[PET-OMat-S (machine-learned potential)] HfNiSi₂ [#31], (100) surface, 5.8 Å thin film: surface energy σ = 1.33 J m-2
[DFT-LDA] Cd₃ZnS₃Se [#6], silver dopant on a zinc site, 1-in-4 replacement (remark: doubtful: it includes the strain energy of another functional's geometry): energy of substitution = 2.24 eV